First-principles data

Within r2SCAN+U, Cs2UI2Cl4 (I4/mmm) is found to have a sizes of spin moments (with spin-orbit coupling, U) of 1.74 μB and a net spin moment (with spin-orbit coupling) of 1.88 μB per formula unit. Within DFT (r2SCAN), VRu3Ir (P21/m) is found to have a sizes of spin moments (with spin-orbit coupling, V) of 0.55 μB and a net spin moment (with spin-orbit coupling) of 0.43 μB per formula unit. V2PtN (P63/mmc) was studied in DFT (r2SCAN), where its sizes of spin moments (with spin-orbit coupling, V) equals 0.35 μB. Within DFT (r2SCAN), CeAc2CuS5 (Cmc21) is found to have a sizes of spin moments (with spin-orbit coupling, Ce) of 0.95 μB and a net spin moment (with spin-orbit coupling) of 0.96 μB per formula unit. Within DFT (r2SCAN), Ti4Zn3Sn (Pmma) is found to have a sizes of spin moments (with spin-orbit coupling, Ti) of 0.77 μB. Within DFT (r2SCAN), La3NpO4Cl4 (P4mm) is found to have a sizes of spin moments (with spin-orbit coupling, Np) of 3.30 μB and a net spin moment (with spin-orbit coupling) of 3.87 μB per formula unit. Within r2SCAN+U+rVV10, AgCrI4 (C2/m) is found to have a sizes of spin moments (with spin-orbit coupling, Cr) of 3.31 μB and a net spin moment (with spin-orbit coupling) of 3.05 μB per formula unit. Y2Ni15Ir2 (R-3m) was studied in DFT (r2SCAN), where its sizes of spin moments (with spin-orbit coupling, Ni) equals 0.62 μB, its sizes of spin moments (with spin-orbit coupling, Ir) equals 0.53 μB and its net spin moment (with spin-orbit coupling) equals 9.04 μB per formula unit.